Computed values

* TiMo₃S₆Te₂ (space group P3m1): r2SCAN-L (remark: doubtful: it includes the strain energy of another functional's geometry) ΔHf -0.84 eV per atom
* ordered LiAlSe₁.₅Te₀.₅ (space group C2): SCAN (remark: doubtful: it includes the strain energy of another functional's geometry) ΔHf -1.13 eV per atom
* C₃Si (space group Pmma): GGA-PBEsol ΔHf 0.42 eV per atom
* HfTaGaC (space group P-3m1): AM05 ΔHf -0.70 eV per atom
* Ti₂AlC MAX phase (space group P6₃/mmc): r2SCAN meta-GGA ΔHf -0.83 eV per atom
* TiZnIn₂ (space group P4/mmm): PET-OMAD-S (machine-learned potential) ΔHf -0.15 eV per atom
* CdBr₂ (space group Fm-3m): MS-B86bl ΔHf -0.49 eV per atom [experiment: CdBr2 (R-3m): formation enthalpy = -75.8 kcal/mol, or -1.1 eV/atom (298 K)]
* SrMgGa4 (space group P6/mmm): MS1 ΔHf -0.36 eV per atom